First-principles data

NbNiAl2 (space group P4/mmm), Cd substituting for Al, 1 in 16 / r2SCAN+rVV10 / average DOS within approximately ±0.4 eV of the Fermi level: 0.392 states/eV per atom
MgTiIrPt (space group I-4m2) / OFR2 (remark: doubtful: the average over energy may be far from the value at the Fermi level itself, and can even change the other way) / average DOS within approximately ±0.4 eV of the Fermi level: 0.355 states/eV per atom
trigonal Ba₂Rh (space group P3̄m1, No. 164), neutral interstitial rhodium, supercell size: 36 atoms / DFT-PBEsol (remark: doubtful: the cells may differ in a second way, such as a distortion that only some of them made, so their differences needn't come from the stated change) / average DOS within approximately ±0.4 eV of the Fermi level: 0.670 states/eV per atom
tetragonal Sr₂Zn₄AlSn₃ (space group P4̄m2, No. 115), yttrium at the strontium position, 1-in-8 replacement / DFT-PBEsol / average DOS within approximately ±0.4 eV of the Fermi level: 0.237 states/eV per atom
tetragonal Fe₇Ir (space group P4/mmm, No. 123), nickel at the iridium position, 1-in-4 replacement / DFT-r2SCAN / average DOS within approximately ±0.4 eV of the Fermi level: 0.622 states/eV per atom / spin polarization around the Fermi energy: -44.94 % / net μ_spin per cell: 79.12 μB / maximum local spin moment: 2.928 μB
cubic Ni₂As (space group Fm3̄m, No. 225), gallium at the arsenic position, 25% Ga-doped / MS-PBEl / average DOS within approximately ±0.4 eV of the Fermi level: 0.711 states/eV per atom
La2Pt3NiIn2 (space group P3m1), neutral In vacancy (next to 6 Pt), 32-atom cell / DFT-HSE06 / average DOS within approximately ±0.4 eV of the Fermi level: 0.415 states/eV per atom
beta1-Cu₃Al / r2SCAN+SOC / average DOS within approximately ±0.4 eV of the Fermi level: 0.264 states/eV per atom
monoclinic Hf₅Ti₃C₈ (space group Cm, No. 8), boron at the carbon position (site 4 of 8), 1-in-24 replacement / HISS / average DOS within approximately ±0.4 eV of the Fermi level: 0.111 states/eV per atom
TaMo3 (space group P4/mmm) / DFT-r2SCAN / average DOS within approximately ±0.4 eV of the Fermi level: 0.478 states/eV per atom
hexagonal Cu₆InGa (space group P6̄m2, No. 187), palladium at the copper position (site 1 of 2), 1-in-36 replacement / DFT-HSE06 / average DOS within approximately ±0.4 eV of the Fermi level: 0.237 states/eV per atom
BaMnIn3 (space group Pm-3m) / r2SCAN+rVV10 / average DOS within approximately ±0.4 eV of the Fermi level: 0.470 states/eV per atom / spin polarization around the Fermi energy: 18.99 % / maximum local spin moment: 2.678 μB